Computed values

At the HSE06@PBE level, the (010) surface plane of monoclinic Al₂Ga₂P₂AsSb (space group Cm) (thickness t = 6.0 Å) (remark: doubtful: the step to a band edge, which was taken from another method's bands, may not hold here) shows a theoretical band-gap energy of 0.75 eV.

At the DFT (LDA) level, the (010) surface of SnGeS2 (space group Cm) (3.9 Å film) shows a theoretical band-gap energy of 1.05 eV.

According to DFT (LDA), a neutral zirconium vacancy in cubic Zr₄H₇O (space group P4̄3m) (24-site supercell, all Δμ = 0 relative to the elemental phases) (remark: doubtful: it includes the strain energy of another functional's geometry) has a ΔEf of 3.56 eV.

At the DFT-r2SCAN level, bismuth on the tin site (site 4 of 5) in rhombohedral ordered Si₀.₅Sn₀.₅ (space group R3m) (Bi doping level: 20%) (remark: doubtful) shows a density of electronic states g(E) within roughly 0.4 eV on either side of the Fermi level of 0.307 states/eV per atom.

According to HSE06@PBE, orthorhombic ordered ZnSe₀.₂₅Te₀.₇₅ (space group Amm2) has a theoretical largest eigenvalue gap in the neighborhood of the Fermi level of 1.531 eV and a theoretical energy gap between occupied and unoccupied states of 1.531 eV.

At the PBE+D3 level, Be2Zn4Te3Se3 (space group Cm) (remark: doubtful: it includes the strain energy of another functional's geometry) shows a formation enthalpy of -0.51 eV/atom.

According to DFT-r2SCAN, TiNbCN (space group P3m1) has a density of electronic states g(E) within roughly 0.4 eV on either side of the Fermi level of 0.586 states/eV per atom.

At the r2SCAN+D3(BJ) level, the (100) surface plane of orthorhombic ordered In₀.₅Ga₀.₅P (space group Pmn2₁) (thickness t = 10.0 Å) (remark: doubtful: it includes the strain energy of another functional's geometry) shows a surface energy γ of 0.92 J m-2.

According to SevenNet-l3i5 (machine-learned potential), orthorhombic TiIrO₄ (space group Cmmm) has an isotropic shear modulus μ (Hill approximation) of 77.47 GPa, an aggregate Young's modulus Y (VRH) of 209.2 GPa and a ν (Hill average) of 0.350.

According to DFT-PBE, the (110) surface plane of cubic boron antimonide (thickness t = 5.6 Å) has a nearest-neighbor distance averaged over all atoms of 2.258 Å, a film thickness measured between the outermost atomic centers of 4.173 Å and a shortest nearest-neighbor distance of 2.241 Å.

At the SevenNet-0 (machine-learned potential) level, phosphorus on the carbon site (site 1 of 2) in 4H-silicon carbide (space group P6₃mc) (substitution level 1/16) shows an energy of substitution of 1.75 eV.

According to DFT-r2SCAN, Hf substituting for Nb in Ta2NbC2Si (space group I4mm) (1 in 5) has a density of electronic states g(E) within roughly 0.4 eV on either side of the Fermi level of 0.283 states/eV per atom.

At the HSE06@PBE level, a sheet of Hf3S4Se2 (space group C2/m) (1 layer) shows a theoretical smallest valence-to-conduction band gap at the same k-point of 1.796 eV.

At the DFT-PBEsol level, rhombohedral La₃LuZr₄O₁₄ (space group R3̄m) (remark: doubtful: the cell and its end members may not have kept one structure) shows a mixing enthalpy with respect to Fd3̄m La₂Zr₂O₇ and Fd3̄m Lu₂Zr₂O₇ of 3.263 meV/atom.

At the DFT-PBEsol level, the (10-10) surface of ThNiIn (space group P-62m) (18.8 Å film) shows a density of electronic states g(E) within roughly 0.2 eV on either side of the Fermi level of 0.663 states/eV per atom.

According to DFT-PBEsol, the (100) surface plane of orthorhombic ZrPtGe₂ (space group Pmn2₁) (thickness t = 8.2 Å) has a density of electronic states g(E) within roughly 0.2 eV on either side of the Fermi level of 0.522 states/eV per atom.

At the HSE06@PBE level, a slab model of the (101̄1) surface of lithium niobate (LiNbO₃) (approx. thickness 9 Å, S instead of the outermost O) shows a conduction band minimum below the vacuum level of 3.81 eV.

According to DFT-HSE06, an atomically thin sheet of Si₅C₃ has a theoretical band-gap energy of 1.99 eV.

According to DFT-PBE, rhombohedral InAlS₃ (space group R3c) has a me* of 0.13 m₀.

At the DFT-r2SCAN level, the (100) surface plane of monoclinic CoNiSi₄ (space group C2/m) (thickness t = 6.2 Å) shows a work function Φ of 5.16 eV.

According to DFT-PBEsol, orthorhombic GdCo₄Ni (space group Cmmm) has a formation enthalpy of -0.10 eV/atom.

At the PBE0@PBE level, the (010) surface plane of sinoite (disilicon dinitride oxide) (thickness t = 5.5 Å) shows a conduction band minimum below the vacuum level of 2.85 eV.

At the PBE+D3(BJ) level, arsenic on the sulfur site (site 5 of 5) in trigonal Sn₃S₅Se (space group P3m1) (substitution level 1/20) shows a lattice parameter a of 3.703 Å, a c-axis lattice parameter of 17.52 Å, an average distance from the dopant site to its 3 nearest neighbors of 2.734 Å and a per-atom volume change ΔV/V0 of -0.145 %.

At the HSE06@PBE level, an atomically thin sheet of rhombohedral LiAgReI₆ (space group R3) (1L) shows a VBM depth below vacuum of 6.38 eV.